DFT results

## CoAl3 (Pm-3m), +1.5% uniaxial strain along [111]
CHGNet 0.3.0 (machine-learned potential) results
elastic strain energy: 0.955 meV per atom
uniaxial tensile stress (negative in compression): 1.534 GPa

## GeSi3 (R3m), +3% biaxial strain in the (0001) plane, other dimensions held
PBE results
elastic strain energy: 23.28 meV per atom
avg. in-plane stress (+ = tension): 5.469 GPa

## calcite-type MnCO3, -3% biaxial strain in the (0001) plane
PET-OMat-S (machine-learned potential) results
elastic strain energy: 12.93 meV per atom
avg. in-plane stress (+ = tension): -6.239 GPa

## rutile SnO2, +3% uniaxial strain along [001]
rigid-ion Morse (force field) results
elastic strain energy: 11.21 meV per atom
uniaxial tensile stress (negative in compression): 9.888 GPa

## tetragonal SrTiO3 (I4/mcm), -2% biaxial strain in the (001) plane
LDA results
elastic strain energy: 10.83 meV per atom
avg. in-plane stress (+ = tension): -7.698 GPa

## tetragonal perovskite BaTiO3, -1% biaxial strain in the (001) plane
PBEsol results
elastic strain energy: 2.443 meV per atom
avg. in-plane stress (+ = tension): -2.965 GPa

## Ba2SrTi3O9 (P-3m1), -3% uniaxial strain along [11-20], other dimensions held
rigid-ion Morse (force field) results
elastic strain energy: 11.81 meV per atom
uniaxial tensile stress (negative in compression): -10.39 GPa

## In2AlAs3 (Pm), -1.2% uniaxial strain along [100]
PBEsol results
elastic strain energy: 0.964 meV per atom
uniaxial tensile stress (negative in compression): -0.962 GPa

## LiBr, sheet, +3.2% biaxial strain in its plane
PBE+D4 results
elastic strain energy: 7.218 meV per atom
mean normal membrane stress (tension positive): 0.909 N/m

## Mg2ZnO3 (P-3m1), +3% biaxial strain in the (0001) plane, other dimensions held
rigid-ion Morse (force field) results
elastic strain energy: 20.46 meV per atom
avg. in-plane stress (+ = tension): 10.84 GPa

## CoNi2Cu2 (R3m), -1.5% biaxial strain in the (0001) plane
EAM (force field) results
elastic strain energy: 5.824 meV per atom
avg. in-plane stress (+ = tension): -5.749 GPa

## In6PNAs4 (Pmm2), +1.2% biaxial strain in the (001) plane
PBEsol results
elastic strain energy: 1.673 meV per atom
avg. in-plane stress (+ = tension): 0.919 GPa

## InAlAsSb (P3m1), +1% uniaxial strain along [11-20]
LDA results
elastic strain energy: 0.548 meV per atom
uniaxial tensile stress (negative in compression): 0.682 GPa

## Au5Sn (R32), +0.75% biaxial strain in the (0001) plane
r²SCAN results
remark: doubtful: the k-mesh, or the interpolation on it, may be too coarse
elastic strain energy: 0.916 meV per atom
avg. in-plane stress (+ = tension): 0.927 GPa

## rock-salt LaAs, -2% biaxial strain in the (001) plane
r²SCAN results
elastic strain energy: 14.19 meV per atom
avg. in-plane stress (+ = tension): -3.986 GPa

## B8N7P (Cm), +1.6% uniaxial strain along [100], other dimensions held
GFN1-xTB (tight binding) results
elastic strain energy: 4.089 meV per atom
uniaxial tensile stress (negative in compression): 12.13 GPa

## MoTe2, sheet, +0.8% uniaxial strain in its plane, at right angles to a shortest lattice vector
r²SCAN results
elastic strain energy: 0.478 meV per atom
σ2D (uniaxial, tensile positive): 0.643 N/m

## YSc2In2N5 (R3m), +2% biaxial strain in the (0001) plane, other dimensions held
PET-MAD-S 1.6 (machine-learned potential) results
elastic strain energy: 13.55 meV per atom
avg. in-plane stress (+ = tension): 8.412 GPa

## beta-Ga2Se3 (Cc), -1.5% biaxial strain in the (100) plane
PET-MAD-S 1.6 (machine-learned potential) results
elastic strain energy: 3.135 meV per atom
avg. in-plane stress (+ = tension): -1.379 GPa

## ordered Mg0.25Zn0.75S (Pm), -1.2% uniaxial strain along [010]
RPBE results
elastic strain energy: 0.737 meV per atom
uniaxial tensile stress (negative in compression): -0.795 GPa

## Fe5Co3 (Cmmm), +1.5% biaxial strain in the (001) plane
MEAM (force field) results
elastic strain energy: 5.364 meV per atom
avg. in-plane stress (+ = tension): 4.833 GPa

## Pb2ZrHfO6 (R3m), +1.6% uniaxial strain along [0001], other dimensions held
PBE results
elastic strain energy: 1.802 meV per atom
uniaxial tensile stress (negative in compression): 2.787 GPa

## LiFeNbO4 (Imma), +2.4% uniaxial strain along [100], other dimensions held
PET-OMat-S (machine-learned potential) results
elastic strain energy: 2.444 meV per atom
uniaxial tensile stress (negative in compression): 2.619 GPa

## ordered AlP0.5As0.5 (R3m), -2.4% biaxial strain in the (11-20) plane
r²SCAN results
elastic strain energy: 13.94 meV per atom
avg. in-plane stress (+ = tension): -4.322 GPa